PBE gives ZnTlGaO$_{4}$ in No. 160 a cell volume per atom of 12.7 Å³ per atom. PET-OMat-S (machine-learned potential) predicts that ScTaH2 in Pmmm (+1.5% biaxial strain in the (001) plane, other dimensions held) has an energy difference ΔE with respect to the unstrained lattice of 3.952 meV per atom and an avg. in-plane stress (+ = tension) of 3.558 GPa. HSE06@PBE predicts that Zn2HfGeO6 in R3 (at 4 GPa) has a calculated bandgap of 5.15 eV. r²SCAN+D3(BJ) gives Hg2ZnSTe2 in P3m1 a cell volume per atom of 29.4 Å³ per atom.